Computed values

formula & symmetry & theory & average DOS within approximately ±0.4 eV of the Fermi level [states/eV per atom] \\
\hline
Ca$_2$Mg$_3$Ir & No. 194 & PBEsol & 0.584 \\